At the r2SCAN meta-GGA level, a neutral Mo-on-Nb antisite (Mo_Nb) in intermetallic Nb2V5Mo5 (space group C2/m, no. 12) (36-atom cell) shows an electronic DOS in a window of about ±0.4 eV centered on the Fermi energy of 0.865 states/eV per atom.
At the r2SCAN meta-GGA level, intermetallic VRh5 (space group Amm2, no. 38) shows a lattice parameter along the a axis of 4.287 Å, a unit cell dimension b of 8.104 Å, a c of 4.678 Å, a density of 11.55 g/cc, a mean nearest-neighbour distance of 2.649 Å and a mean bond length at the V site for 12-fold coordination of 2.675 Å.
At the DFT (PBEsol) level, Zr3Ta3SiGe2 (space group P-6) shows an average volume per atom of 17.9 Å³ per atom.
At the r2SCAN meta-GGA level, the (010) surface plane of niobium nickel germanide NbNiGe (space group Pnma, no. 62) (5.6 Å film) shows an E_surf of 2.43 J/m2.
According to SevenNet-l3i5 (machine-learned potential), Ge3Si6C (space group R3m) has a bulk modulus of 83 GPa.
According to DFT (PBEsol), Cu2GeS2Te (space group Imm2, no. 44) has a bulk modulus of 75 GPa.
At the SOGGA level, a Ti dopant on a Hf site (Ti_Hf) in hafnium niobium nickel germanide HfNbNiGe2 (space group C2/m, no. 12) (1 in 6) (remark: doubtful: it includes the strain energy of another functional's geometry) shows an energy of substitution of 0.29 eV.
At the HSE06 hybrid DFT level, the barium calcium titanium oxide BaCaTi2O6 (space group Pmm2, no. 25) shows a lattice parameter along the a axis of 3.879 Å, a unit cell dimension b of 5.573 Å, a c of 5.638 Å, a density of 5.029 g/cc, a mean nearest-neighbour distance of 2.011 Å and a mean bond length at the Ca site for 11-fold coordination of 2.735 Å.
According to r2SCAN+D3(BJ), the (010) surface plane of InGa3N2As2 (space group Cm, no. 8) (9.0 Å film) has an E_surf of -0.01 J/m2.
According to r2SCAN meta-GGA, intermetallic Rh4Cu2Ag3 (space group Immm, no. 71) has a density of 10.98 g/cc, a mean nearest-neighbour distance of 2.661 Å, a lattice parameter along the a axis of 3.813 Å, a unit cell dimension b of 8.148 Å, a c of 8.398 Å and a mean bond length at the Cu site for 12-fold coordination of 2.726 Å.
According to HSE06 hybrid DFT, the (010) surface plane of AgGaSTe (space group Cc, no. 9) (4.2 Å film) has a theoretical band gap Eg of 2.95 eV.
At the r2SCAN meta-GGA level, intermetallic LaAg5 (space group F-43m, no. 216) shows a lattice parameter along the a axis of 7.891 Å.
According to LDA+SOC, a freestanding sheet of 2H-cadmium(II) iodide (1 layer) has an E_vac − E_VBM of 6.09 eV.
At the DFT-LDA level, Sb2AsTeSe (space group C2/m) shows an electronic DOS in a window of about ±0.4 eV centered on the Fermi energy of 0.210 states/eV per atom.
At the DFT-LDA level, an Ag dopant on a Ti site (Ag_Ti) in titanium(II) sulfide (TiS) (space group P63/mmc, no. 194) (1 in 18) (remark: doubtful: it includes the strain energy of another functional's geometry) shows an energy of substitution of 3.94 eV.
According to TM, a neutral W-on-Se antisite (site 5 of 8) in Ta2WMoSe8 (space group P1) (24-atom cell) has an electronic DOS in a window of about ±0.4 eV centered on the Fermi energy of 0.333 states/eV per atom.
According to DFT (PBEsol), a neutral Ga monovacancy (V_Ga) in tungsten gallium silicide W2GaSi3 (space group P4mm, no. 99) (24-atom cell, from the pure elements) has a defect formation energy of 3.03 eV.
At the r2SCAN+rVV10 level, GeSb2SeTe3 (space group Pm) shows a lattice parameter along the a axis of 7.222 Å, a unit cell dimension b of 4.189 Å and a c of 14.06 Å.
At the DFT (PBEsol) level, the (10-10) surface of La6IrSn2 (space group P-62m) (7.3 Å film) shows an E_surf of 0.97 J/m2.
According to r2SCAN+rVV10, intermetallic Ni3AuInBi (space group P3m1, no. 156) has an electronic DOS in a window of about ±0.4 eV centered on the Fermi energy of 0.529 states/eV per atom.
At the r2SCAN meta-GGA level, the (010) surface plane of iron boride Fe3B4 (space group Immm, no. 71) (5.9 Å film) shows an electronic DOS in a window of about ±0.2 eV centered on the Fermi energy of 0.377 states/eV per atom, a degree of spin polarisation around EF of -35.57 % and a maximum atom-resolved spin moment of 1.805 μ_B.
According to HSE06 hybrid DFT, the (100) surface plane of hafnium zirconium carbide HfZr4C4 (space group I4/m, no. 87) (11.1 Å film) has an electronic DOS in a window of about ±0.2 eV centered on the Fermi energy of 0.210 states/eV per atom.
According to r2SCAN meta-GGA, a Na dopant on a Nb site (Na_Nb) in C15 NbCr2 (1 in 8) has an energy of substitution of 3.74 eV.
At the r2SCAN meta-GGA level, Sn substituting for Bi in Y4Bi3 (space group I-43d) (1 in 12) shows an electronic DOS in a window of about ±0.4 eV centered on the Fermi energy of 0.923 states/eV per atom.